- HCOOH(ads) → HCO(ads) + OH(ads) on Cl-covered Mo(321), initial Cl coverage 7.2 atoms nm⁻², 1.11 nm² of surface per periodic cell: RPBE//rev-vdW-DF2 (remark: any barrier to entering the layer is left out) transition-state energy relative to the gas-phase reactant 0.75 eV
- reaction Ru(PhEt)(chd)* → Ru(PhEt)* + chd* on Ru(10-15) precovered with 5.9 O per nm², 1.69 nm² cell, PhEt: ethylbenzene, chd: 1,3-cyclohexadiene: optB88-vdW//rev-vdW-DF2 (remark: the same calculation in rev-vdW-DF2 missed its lab check on clean surfaces' barriers; the barrier may be far too high, as the path may not begin at the reactant's lowest pose; the layer rearranges into a higher form than its reference, and a lower one may exist; the search may have missed a lower arrangement of the layer; only an estimate, as no saddle converged) transition-state energy relative to the gas-phase reactant -2.77 eV, transition-state destabilization relative to the clean surface, both energies referenced to the gas (positive = less stable) 2.06 eV
- conversion of adsorbed Rh(acac)3 into adsorbed Rh(acac)2 plus adsorbed acac on Rh(211) covered beforehand with 5.6 NH per nm², 1.78 nm² cell, acac: acetylacetonate: rev-vdW-DF2 (remark: this method missed its lab check on clean surfaces' barriers; any barrier to entering the layer is left out; DFT didn't follow the whole path) transition-state energy relative to the gas-phase reactant 0.00 eV